DFT results

At the r2SCAN molecular dynamics level, the silicon recoil atom in silicon carbide (P6_3mc, no. 186) (4H polytype, PKA on one of the inequivalent sites with 4 C nearest neighbors, 192-atom supercell at 0 K, recoil along [-0.2 -0.8 1 0.35], 54° from the direction to a bonded neighbor, impact parameter 0.7 Å with the Si atom 4.3 Å ahead) shows a maximum kinetic energy of any atom other than the PKA at a recoil energy of 35.7 eV of 5.5 eV, a maximum kinetic energy of any atom other than the PKA at a recoil energy of 42.8 eV of 9.5 eV, a maximum kinetic energy of any atom other than the PKA at a recoil energy of 51.4 eV of 15.7 eV, a maximum kinetic energy of any atom other than the PKA at a recoil energy of 61.6 eV of 24.1 eV, a maximum kinetic energy of any atom other than the PKA at a recoil energy of 67.5 eV of 29.2 eV and a maximum kinetic energy of any atom other than the PKA at a recoil energy of 74 eV of 34.9 eV.
At the r2SCAN molecular dynamics level, the nitrogen recoil atom in silicon nitride (β-Si3N4 structure, PKA off the threefold axes with 3 Si neighbors, 182-atom supercell, 0 K, recoil toward one neighbor at ~3° to that bond axis, 3° from the direction to a bonded neighbor, 90° from the c axis, impact parameter 0.1 Å with the Si atom 1.7 Å ahead) shows a maximum kinetic energy of any atom other than the PKA at a recoil energy of 11.9 eV of 6.0 eV, a maximum kinetic energy of any atom other than the PKA at a recoil energy of 14.3 eV of 7.7 eV, a maximum kinetic energy of any atom other than the PKA at a recoil energy of 17.2 eV of 9.5 eV, a maximum kinetic energy of any atom other than the PKA at a recoil energy of 20.6 eV of 12.0 eV, a maximum kinetic energy of any atom other than the PKA at a recoil energy of 24.8 eV of 14.9 eV and a maximum kinetic energy of any atom other than the PKA at a recoil energy of 29.7 eV of 18.4 eV.